DFT results

crystal; system; theory; remark; result
CsCl-type BeTi; r2SCAN-relaxed structure; GGA-PBEsol; -; "ballistic conductance per area (across the (001) plane) 0.225 ×10¹⁵ S/m²; ballistic conductance per area (across the (110) plane) 0.228 ×10¹⁵ S/m²; ballistic conductance per area (across the (111) plane) 0.228 ×10¹⁵ S/m²"
amorphous Ga-Zn oxide (Ga:Zn = 1:1); "Zn atom (bonded to 5 O; 2.75 Å from the defect) at an O vacancy holding one H (charge -1; as H on metal; the missing O was bonded to 3 Ga; nearest metals Ga at 1.8 Å, Ga at 1.9 Å, Ga at 2.3 Å, Zn at 3.1 Å and Zn at 3.2 Å)"; r²SCAN; "not checked against measurements; a learned potential made the glass; metals trap two of the electrons, and in HSE06 such forms are almost never as stable as charge +1; without the cell's charged background, about 0.2 eV higher per unit of positive charge; with the core hole its sign may differ"; "initial-state Zn 1s binding-energy shift (relative to its element's mean in the defect-free film) -0.37 eV; initial-state Zn 1s binding-energy shift (relative to the same atom without the defect) -0.11 eV"
Ca-doped, O-deficient Pca2_1 Hf₀.₅Zr₀.₅O₂ with Ca on 3.12% of cation sites and O vacancies on 1.56% (charge-compensating) plus 1.56% (uncompensated) of the O sites; zero stress, single Zr₁₆Hf₁₅CaO₆₂ SQS, lowest-energy unconstrained switching path found, 32 f.u. reversed; r²SCAN+rVV10; "not checked against measurements; the saddle is unconfirmed; a path that begins at a vacancy wasn't tried"; switching barrier 43.3 meV per formula unit
amorphous SiO2 with 4.1 OH per nm²; "reaction O-H* + Hf(NMe2)4 → O-Hf(NMe2)3* + HNMe2 (Hf(NMe2)4 = tetrakis(dimethylamido)hafnium) at a full inhibitor layer of butanoic acid (bound by nPrCOOH + OH* → C4H7O2* + H2O; 3.4 per nm²), less one molecule per cell,, 1.45 nm² cell, gas at 10 Pa"; transition-state theory on r²SCAN+rVV10; "not checked against measurements; from a constrained structure, not a true saddle; one patch of a glass that a learned potential made; the slab has a lower form; the true top may be higher; with estimated vibrations"; "log10 of the net rate per site in s⁻¹, ignoring competing reactions (150 °C) 3.0; log10 of the net rate per site in s⁻¹, ignoring competing reactions (250 °C) 1.5; log10 of the net rate per site in s⁻¹, ignoring competing reactions (350 °C) 0.4"
amorphous indium gallium zinc oxide with an atomic ratio of In:Ga:Zn = 1:3:6; "O vacancy (charge +1; the missing O was bonded to 1 In, 1 Ga and 2 Zn; nearest metals Ga at 1.9 Å, Zn at 2.0 Å, Zn at 2.3 Å, In at 2.8 Å and Ga at 3.5 Å)"; r²SCAN; "not checked against measurements; a learned potential made the glass; this form is never the stable one in HSE06"; "standard deviation of the whole ESR pattern from In, Ga and H hyperfine splittings 40.9 mT; standard deviation of the whole ESR pattern from In, Ga and H hyperfine splittings (without the nucleus that adds most) 9.6 mT; participation ratio of the spin (as a share of a cell of about 150 atoms) 0.058"
O interstitial in amorphous In-Ga-Zn-O (In:Ga:Zn = 3:2:1); charge -2, as an oxide ion, with O bonded to Ga at 1.87 Å, Zn at 1.96 Å, In at 2.12 Å; r²SCAN; a learned potential made the glass; "highest harmonic wavenumber of the defect's atoms, with the host held 577 cm-1; Bader charge of that O -1.28 e"
decomposition of chemisorbed or physisorbed CH₃C(CH₃)CH₃ to surface-bound CH₃C(CH₂)CH₃ and H on N/Ti-terminated TiN(100); -; optB88-vdW//rev-vdW-DF2; "the same calculation in rev-vdW-DF2 missed its lab check; a much lower path may exist"; activation barrier from the adsorbed reactant 1.39 eV
tetragonal (P42/nmc) HfO2 with Ce on 6.25% of the cation sites; clamped to the polar phase's (111) plane at -3% biaxial strain, in its own lowest orientation, one quasi-random Hf30Ce2O64 cell; HSE06 on r²SCAN+rVV10 geometries; "not checked against measurements; the tetragonal cell is distorted, and is tetragonal only on average"; computed band gap (counting any defect levels) 4.01 eV
CH₃CCH₂ surface species on an WSi₂(112) slab (tetragonal, Si-terminated); -; optB88-vdW//rev-vdW-DF2; the same calculation in rev-vdW-DF2 missed its lab check; formation energy (against CH4(g) and H2(g)) 2.03 eV
a single Ru adatom on Co(0001) with Ti in a quarter of its top layer; -; RPBE; "the same calculation in r2SCAN+rVV10 missed its lab check on metal adatoms; the added element's arrangement is assumed"; adsorption energy from the free atom (negative if bound) -4.933 eV
the gas-phase dissociative ionization e⁻ + AlCl2(NH2) → AlCl2⁺ + NH2 + 2 e⁻; -; ωB97M-V//ωB97X-D3(BJ); not checked against measurements; thermochemical threshold energy at 0 K 12.37 eV
Sc-doped tetragonal (P42/nmc) Hf₀.₅Zr₀.₅O₂ with Sc on 6.25% of cation sites and compensating vacancies on 1.56% of O sites; in-plane lattice fixed to the polar phase's (111) plane at -3% biaxial strain, most stable orientation of this phase, one Hf₁₅Zr₁₅Sc₂O₆₃ special quasirandom structure; r²SCAN+rVV10; the tetragonal cell is distorted, and is tetragonal only on average; "mean Born effective charge of Sc 3.94 e; mean Born effective charge of Hf 5.07 e; mean Born effective charge of Zr 5.19 e; mean Born effective charge of O -2.57 e"